Calculated properties

When Cd1 Se2 Ta1 (#187) is calculated with DFT-PBE, the density is 7.787 g/cm3, the average nearest-neighbour interatomic distance is 2.711 angstrom, the cell length a is 3.427 angstrom, the c is 9.463 angstrom and the mean bond length between the Cd site and its 8 nearest neighbours is 3.332 angstrom. When Ga2 Ge1 Mg1 N4 (#82) (-1.5% biaxial strain in the (110) plane) is calculated with PBE0@PBE, the calculated energy band gap is 3.98 eV. We ran DFT-PBE on I1 Mg1 Sc1 Te2 (#119) and found that its m_h* (harmonic average over directions) is 1.140 mₑ. We ran MACE-MPA-0 (machine-learned potential) on As1 Cd2 Mg1 P1 (#156) (+1.2% uniaxial strain along [11-20]) and found that its V/N is 22.2 Å³/atom. When ordered AgGaSe1.5Te0.5 (#156) is calculated with DFT (LDA), the density of electronic states g(E) within roughly 0.2 eV on either side of the Fermi level is 0.749 states/eV per atom. When beta-HGaO2 is calculated with HSE06@PBE, the calculated energy band gap is 5.03 eV. Experimentally, HGaO2 (α, orthorhombic, Pnma) has an optical gap of 5.27 eV (direct allowed, sol-gel film on quartz annealed at 300 C, UV-VIS absorption). When Ge1 Si6 Sn5 (#8) is calculated with PET-OMat-S (machine-learned potential), the shear modulus (VRH average) is 27.73 GPa, the E_Hill is 69.49 GPa, the VRH Poisson's ratio is 0.253, the Vickers hardness predicted by an empirical model is 4.187 GPa, the isotropic aggregate V_P is 4.569 km s⁻¹ and the speed of sound (shear waves, polycrystal) is 2.626 km s⁻¹. When ordered HfW0.5Mo1.5N3 (#156) (-1.5% biaxial strain in the (0001) plane) is calculated with SCAN, the calculated energy band gap is 0.00 eV. We ran DFT-PBEsol on Ge1 N2 Zn1 (#166) (+1.5% biaxial strain in the (10-10) plane, other dimensions held) and found that its electron effective mass is 0.40 mₑ. We ran DFT-PBEsol on O6 Pb2 Sn1 Ti1 (#99) and found that its m_h* (harmonic average over directions) is 0.653 mₑ. We ran PBE+D3(BJ) on Hf2ZrTiS8 (P2/m) (+3% uniaxial strain along [010]) and found that its strain energy E_s is 7.527 meV per atom and its uniaxial normal stress (compression negative) is 3.770 GPa. We ran GFN1-xTB (tight binding) on C1 Ge1 Si2 (#8) (-2.4% uniaxial strain along [100]) and found that its V/N is 16.3 Å³/atom. We ran DFT-PBE on B2 MnAu (+1.5% biaxial strain in the (111) plane) and found that its magnetization M is 0.00 μ_B/atom. When Ni3Al (Fm-3m) (at 3 GPa) is calculated with DFT (LDA), the density of electronic states g(E) within roughly 0.2 eV on either side of the Fermi level is 0.655 states/eV per atom and the mean magnitude of the group velocity on the Fermi surface is 3.296 10⁵ m/s. We ran DFT-HSE06 on MgZnSSe (P3m1) and found that its calculated energy band gap is 2.68 eV. When Cs2SnI6 (Fm-3m) (-1.5% biaxial strain in the (001) plane) is calculated with HSEsol, the calculated energy band gap is 0.48 eV.